Task: estimate the LAK ΔSCF on r2SCAN geometries result for a Hf atom (bonded to 6 O at 2.00 to 2.30 Å; bonded to the added O; 2.7 Å into the amorphous HfO2 from the electrode's outer plane) at interstitial O (1.8 Å into the amorphous HfO2 from the electrode's outer plane) in a stack of amorphous HfO2 layer between (001)-oriented Ti3AlC electrodes (remark: atoms' shifts narrowly missed their lab check; one small model of the interface; the stack's own moments are left out; without the defect, a final state screened by an electron from the metal, up to 1 eV under the poorly screened one; a final state screened by an electron from the metal, up to 1 eV under the poorly screened one; the frozen core made Hf's shifts 21% too large in test molecules).
Answer: core-level Hf 4f binding-energy shift (relative to the same atom without the defect) 0.51 eV

Task: estimate the r2SCAN ΔSCF on HSE06 geometries result for a Hf atom (bonded to 6 O at 1.98 to 2.22 Å; 2.0 Å from the defect's centre; at the interface) at an O vacancy with added 2 H (charge +4; 1.0 Å into the amorphous HfO2 from the interface) in a stack of all-amorphous HfO2-on-InGa3Zn2O8 stack (remark: atoms' shifts narrowly missed their lab check; one small model of the interface; includes a wider rearrangement of the stack; the passivant doesn't stay bonded at the defect; the frozen core made Hf's shifts 21% too large in test molecules).
Answer: core-level Hf 4f binding-energy shift (relative to the same atom without the defect) 0.97 eV

Task: estimate the r2SCAN ΔSCF result for F on O's site next to Ti on Hf's site in HfZrO4 (space group Pc) (polar orthorhombic phase, Hf and Zr in alternate (001) planes, charge +1, on the O site with 2 Hf at 2.04 to 2.13 Å and 1 Zr at 2.17 Å, atom: Hf with 6 O at 2.09 to 2.21 Å and 1 F at 2.11 Å, 2.1 Å from the defect) (remark: such values missed their lab check, which had only other elements; the frozen core may make Hf's shifts 10 to 20% too large).
Answer: core-level Hf 4f binding-energy shift (relative to the perfect crystal) 0.39 eV, initial-state part of the Hf 4f shift (relative to the perfect crystal) 0.35 eV and final-state (screening) part of the Hf 4f shift (relative to the perfect crystal) 0.04 eV

Task: estimate the HSE06 ΔSCF result for a Hf atom (bonded to 6 O at 1.92 to 2.22 Å; 4.0 Å from the defect's centre; 1.7 Å into the monoclinic HfO2 from the interface) at interstitial H (charge +1; 0.5 Å into the amorphous SiO2 from the interface) in a stack of monoclinic HfO2(001) film on an amorphous SiO2 substrate (remark: atoms' shifts narrowly missed their lab check; one small model of the interface; the frozen core made Hf's shifts 21% too large in test molecules).
Answer: core-level Hf 4f binding-energy shift (relative to the same atom without the defect) 0.32 eV

Task: estimate the HSE06 ΔSCF result for a Hf atom (bonded to 5 O at 1.97 to 2.24 Å and 1 N at 2.16 Å; bonded to the added N; 1.5 Å into the orthorhombic Hf0.5Zr0.5O2 from the interface) at an O vacancy with added N (charge +3; spin moment 2 μB; 0.1 Å into the orthorhombic Hf0.5Zr0.5O2 from the interface) in a stack of o-phase Hf0.5Zr0.5O2(100) on an amorphous SiO2 layer (remark: atoms' shifts narrowly missed their lab check; one small model of the interface; the alloy is an ordered stand-in; the mean of any spin-split line; includes a wider rearrangement of the stack; atoms move off their sites; the frozen core made Hf's shifts 21% too large in test molecules).
Answer: core-level Hf 4f binding-energy shift (relative to the mean line inside the orthorhombic Hf0.5Zr0.5O2 without the defect) 0.74 eV

Q: What does r2SCAN ΔSCF give for a complex of boron at the silicon position and hafnium at the silicon position in beta-silicon nitride (charge -1, atom: Hf with 5 N at 1.97 to 2.60 Å, part of the defect) (remark: such values missed their lab check, which had only other elements; the frozen core may make Hf's shifts 10 to 20% too large)?
A: The core-level Hf 4f binding-energy shift (relative to Hf on Si's site at charge 0) is -0.57 eV, the initial-state part of the Hf 4f shift (relative to Hf on Si's site at charge 0) is -0.55 eV and the final-state (screening) part of the Hf 4f shift (relative to Hf on Si's site at charge 0) is -0.02 eV.

Task: estimate the PBEsol ΔSCF on r2SCAN geometries result for C on O's site next to interstitial Cu in monoclinic HfO2 (space group P21/c) (charge -1, on the O site with 4 Hf at 2.14 to 2.25 Å, atom: Hf with 6 O at 2.10 to 2.38 Å, 1 C at 2.16 Å and 1 Cu at 2.57 Å, 2.2 Å from the defect) (remark: such values missed their lab check, which had only other elements; the frozen core may make Hf's shifts 10 to 20% too large).
Answer: core-level Hf 4f binding-energy shift (relative to the perfect crystal) -1.15 eV

Q: What does PBEsol ΔSCF on HSE06 geometries give for a Hf atom (bonded to 6 O at 1.89 to 2.72 Å; 5.2 Å from the defect's centre; 2.2 Å into the amorphous HfO2 from the SiO2/HfO2 interface nearest the channel's lower face) at interstitial H (charge -1; 3.7 Å into the amorphous HfO2 from the SiO2/HfO2 interface nearest the channel's lower face) in a stack of HfO2/SiO2 (IL)/Si(110) (remark: atoms' shifts narrowly missed their lab check; one small model of the interface; includes a wider rearrangement of the stack; a final state kept from drawing electrons into an empty level; the frozen core made Hf's shifts 21% too large in test molecules)?
A: The core-level Hf 4f binding-energy shift (relative to the mean line inside the amorphous HfO2 without the defect) is -0.11 eV, the initial-state part of the Hf 4f shift (relative to the mean line inside the amorphous HfO2 without the defect) is -0.18 eV and the final-state (screening) part of the Hf 4f shift (relative to the mean line inside the amorphous HfO2 without the defect) is 0.07 eV.

Q: What does HSE06 ΔSCF on r2SCAN geometries give for Hf on La's site next to a vacancy of La in hexagonal La2O3 (space group P-3m1) (charge 0, on the O site with 4 La at 2.37 to 2.45 Å, atom: Hf with 6 O at 2.04 to 2.23 Å, part of the defect) (remark: such values missed their lab check, which had only other elements; the frozen core may make Hf's shifts 10 to 20% too large)?
A: The core-level Hf 4f binding-energy shift (relative to Hf on La's site at charge +1) is -0.15 eV.

Task: estimate the HSE06 ΔSCF on r2SCAN geometries result for a complex of germanium at the yttrium position and hafnium at the yttrium position in C-type yttria (charge 0, on the Y site with 6 O at 2.28 Å and the Y site with 6 O at 2.25 to 2.33 Å, atom: Hf with 6 O at 2.00 to 2.28 Å, part of the defect) (remark: such values missed their lab check, which had only other elements; the frozen core may make Hf's shifts 10 to 20% too large).
Answer: core-level Hf 4f binding-energy shift (relative to Hf on Y's site at charge +1) -0.70 eV